Simulation summary

CsNb12C8Se8 in P-3m1
functional: r²SCAN
ΔEf: -0.83 eV/atom

monoclinic Ag2CdSiSeS3 in Cm, #8
functional: r²SCAN
ΔEf: -0.53 eV/atom

monoclinic ScTaO4 in P2_1/c, #14
functional: r2SCAN+rVV10
ΔEf: -3.50 eV/atom

NaPtAsS2 in Pca21
functional: rev-vdW-DF2
ΔEf: -0.65 eV/atom

trigonal Y12Hf11WN24 in P-3m1, #164
functional: r²SCAN
ΔEf: -1.90 eV/atom

MgPoF6 in R-3
functional: r²SCAN
ΔEf: -2.88 eV/atom

orthorhombic Hf2Nb3Ge4 in Pnma, #62
functional: r²SCAN
ΔEf: -0.69 eV/atom

Ta3NbSi2 in Cmmm
functional: r²SCAN
ΔEf: -0.62 eV/atom